First-principles data

Formula & Space group & System & Method & Density of states within about 0.4 eV of the Fermi level [states/eV per atom] & Spin polarisation near the Fermi level [%] & Largest spin moment on one atom [μB] & Energy relative to the unstrained cell [meV/atom] & Mean in-plane stress, positive in tension [GPa] \\
\hline
cubic MnFe11Ir4 & #221 & -0.8% (001) biaxial strain & r²SCAN & 0.565 & -35.12 & 3.535 & 1.234 & -1.919 \\